Calculated properties

ZnS0.6875Te0.3125/Zn0.3125Mg0.6875S0.875Te0.125 on GaAs(001) | HSE06+SOC | electron barrier from the first layer into the second 0.269 eV | hole barrier from the first layer into the second 0.888 eV | calculated first layer's gap 2.033 eV | calculated second layer's gap 3.191 eV
interface of YScxLu1−xO3 (x = 0.5) with LaScO3 on a (001) KNbO3 substrate | a dielectric-dependent hybrid+SOC (remark: this method failed a lab check: barrier for electrons) | electron barrier from the first layer into the second -0.717 eV
interface of Hg0.1875Cd0.125Mg0.6875S with Al0.3125Ga0.6875As0.75Sb0.25 on a (110) Ge substrate | HSE06+SOC (remark: this method failed a lab check: barrier for electrons) | electron barrier from the first layer into the second 0.533 eV
interface of Zn0.875Cd0.125S0.5625Te0.4375 with CdxMg1−xS (x = 0.1875) on a (001) GaAs substrate | HSE06+SOC | electron barrier from the first layer into the second 0.009 eV | hole barrier from the first layer into the second 1.921 eV | calculated first layer's gap 1.960 eV | calculated second layer's gap 3.889 eV
Al0.5625Ga0.4375As0.1875Sb0.8125/CdS0.375Se0.5Te0.125 on GaSb(110) | HSE06+SOC (remark: this method failed a lab check: barrier for electrons) | electron barrier from the first layer into the second -1.047 eV
interface of CdTe with Hg0.25Cd0.625Mg0.125Te on a (001) CdTe substrate | HSE06+SOC | electron barrier from the first layer into the second -0.240 eV | hole barrier from the first layer into the second -0.052 eV | calculated first layer's gap 1.266 eV | calculated second layer's gap 0.974 eV
interface of In0.25Al0.5625Ga0.1875P with Al0.6875Ga0.3125As0.125P0.875 on a (001) GaAs substrate | HSE06+SOC | electron barrier from the first layer into the second -0.106 eV | hole barrier from the first layer into the second -0.077 eV | calculated first layer's gap 2.016 eV | calculated second layer's gap 1.833 eV
interface of MgS1−xTex (x = 0.1875) with CdS1−xSex (x = 0.5625) on a (001) InP substrate | HSE06+SOC | electron barrier from the first layer into the second -1.457 eV | hole barrier from the first layer into the second -0.219 eV | calculated first layer's gap 3.276 eV | calculated second layer's gap 1.601 eV